First-principles data

1. RbCeGaS4 (No. 11): r2SCAN+rVV10 hole effective mass along the b axis 0.27 m_e, hole effective mass along [100] 1.4 m_e, effective mass of holes along c* 10 m_e
2. K2Mg(CO3)2 (No. 166): r2SCAN hole effective mass mh* in the (001) plane 1.4 m_e, hole mass parallel to the c-axis 28 m_e
3. Ag3PS4 (No. 31): r2SCAN hole effective mass along [100] 0.59 m_e, hole effective mass along the b axis 1.2 m_e, hole mass parallel to the c-axis 3.1 m_e
4. K2TlLaBr6 (No. 146): r2SCAN+rVV10 hole effective mass mh* in the (001) plane 2.0 m_e, hole mass parallel to the c-axis 6.1 m_e
5. BaPr2PdO5 (No. 127): r2SCAN hole effective mass mh* in the (001) plane 5.2 m_e, hole mass parallel to the c-axis 2.5 m_e
6. La3NpP2N8 (No. 164): r2SCAN hole effective mass mh* in the (001) plane 0.49 m_e
7. NiMn2O6 (No. 12): r2SCAN+U+rVV10 hole effective mass along the b axis 3.1 m_e, hole effective mass along [100] 3.1 m_e, effective mass of holes along c* 12 m_e
8. C16H13BrO (P-1): r2SCAN+rVV10 hole effective mass along a direction 6° from [110] 30 m_e, hole effective mass along a direction 10° from [1−10] 37 m_e
9. TlMnPuS3 (No. 11): r2SCAN+rVV10 hole effective mass along the b axis 0.59 m_e
10. RbLiSnAs2 (No. 12): r2SCAN+rVV10 hole effective mass along the b axis 0.33 m_e, hole effective mass along [100] 3.8 m_e
11. MnAl2I2Br6 (No. 12): r2SCAN+U+rVV10 mh at 11° to [100] 4.2 m_e, hole effective mass along the b axis 7.2 m_e, hole eff. mass (11° from ab-plane normal) 7.8 m_e
12. AgHg2PdF8 (No. 10): r2SCAN hole effective mass along a direction 13° from [101] 1.6 m_e, hole effective mass along a direction 9° from [10−1] 19 m_e, hole effective mass along the b axis 23 m_e